Task: estimate the one-shot HSE06 on r2SCAN+rVV10 orbitals and geometries result for a vacuum-separated Hf0.5Zr0.5O2 (101) slab containing 5 cation planes and constructed from the tetragonal structure (space group P42/nmc) (indexed on a 3.6 × 3.6 × 5.2 Å cell, Hf and Zr in alternate planes, with 4 × (O replaced by NH) on each face per 45 Å² cell) (remark: not checked against measurements; sensitive to the arrangement of H; the k-mesh can miss a band edge).
Answer: E_vac − E_VBM at the surface with the lower E_vac 5.95 eV and theoretical E_g (counting any surface states) 5.16 eV

Q: What does ωB97X-D3(BJ) give for the transition state for the oxidative addition reaction IrH(PF3)3 + CH3OH → IrH2(CH3O)(PF3)3 in the gas phase (singlet path)?
A: The r_O–H (breaking bond) is 1.39 angstrom, the Mayer bond order of the breaking O–H bond is 0.33, the length of the forming Ir–O bond is 2.15 angstrom, the MBO of the forming Ir–O bond is 0.45, the length of the forming Ir–H bond is 1.67 angstrom and the MBO of the forming Ir–H bond is 0.54.